Calculated properties

| Formula | Symmetry | System | Method | Remark | Result |
|---|---|---|---|---|---|
| near-interface Ga dangling bond with three N back-bonds at SiO₂ on both polar faces of Al₀.₂₅Ga₀.₇₅N | - | 0.6 Å into the Al0.25Ga0.75N from interface 1, the metal face, (0001), of Al0.25Ga0.75N against SiO2, total charge 0, reaction: among the atoms of Ga• + NH3, a step that breaks N-H and forms Ga-H | r2SCAN meta-GGA | one path at one site in one model; not checked against measurements | energy of the initial state with respect to the neutral dangling bond plus free NH₃ -1.22 eV; EFS − E(DB⁰) − E(NH₃, gas) 0.05 eV |
| CH₃N(CH₂)CH₂CH₂N(CH₃)CH₃ on Al-terminated NiAl(100) | - | - | rev-vdW-DF2 | - | shortest C–Al bond length between adsorbate and surface 2.08 Å; shortest N–Al bond length between adsorbate and surface 2.10 Å; longest C–N bond in the adsorbed species 1.54 Å; C-C bond length of the adsorbed species 1.54 Å |
| gaseous TaF5(C2H4) | - | name: (ethylene)pentafluorotantalum | binary-encounter-Bethe (BEB) theory on G0W0 levels//ωB97X-D3(BJ) | not checked against measurements | peak value of the total electron ionisation cross-section Q_ion 14.5 Å²; energy of the electron-impact ionisation cross-section maximum 102 eV |
| amorphous In-Zn oxide (In:Zn = 1:5) | - | Zn atom (neighbours O at 1.93, 1.94 and 2.02 Å; H at 1.69 Å; nearest metal Zn at 2.70 Å; 1.69 Å from the defect) at an O vacancy holding one H (charge +1; as H on metal; the missing O was bonded to 1 In and 3 Zn; nearest metals Zn at 2.0 Å, Zn at 2.2 Å, In at 2.6 Å, Zn at 2.7 Å and Zn at 3.2 Å) | r2SCAN meta-GGA | such values missed their lab check; a learned potential made the glass | ⁶⁷Zn NMR quadrupolar coupling parameter C_Q 12.4 MHz; ηQ 0.53 |
| gas-phase dissociative ionization e⁻ + SePhCl → SePh⁺ + Cl + 2 e⁻ | - | - | CCSD(T)//ωB97X-D3(BJ) | not checked against measurements | 0 K thermochemical limit for the reaction 10.78 eV |
| bare, unpassivated (1̄11) surface of the monoclinic polymorph of HfO₂ | - | surface Hf atom (bonded to 5 O, and to F of the adsorbate; 1.0 Å below the adsorbate-free surface's top heavy atom) beside the adsorbed product of the step WF5* → WF4* + F* (earlier: WF6 dissociates at its bond to F), at a coverage of 0.76/nm² | PBEsol ΔSCF on r²SCAN+rVV10 geometries | its lab check passed, but had no case like this; the product may have lower forms; less sure for a transition metal in a compound | Hf 4f7/2 CLS relative to the substrate component 0.44 eV |
| bare Al(111) | - | band of the symmetric Al-O stretch of O bonded to three Al (mixed with the motion of the slab's own bonds; one mode per cell) at the reacting site after the step MoO2Cl2 → MoOCl2* + O*, 1.1 nm² cell | rev-vdW-DF2 | such values missed their lab check in r2SCAN+rVV10; the product may have lower forms | harmonic vibrational frequency 474 cm-1 |
| cubic RuTi | Pm3̄m | hafnium diffusion via vacancies, at a Ti lattice site with a paired Ti vacancy, rich limits bounded by the pure elements or by spontaneously forming vacancies, no competing compounds included | optB86b-vdW on r²SCAN geometries | the same calculation in r2SCAN missed its lab check; diffusion in real samples may be far faster | Ru-rich activation energy for diffusion via equilibrium vacancies 4.51 eV; Ti-rich activation energy for diffusion via equilibrium vacancies 6.04 eV |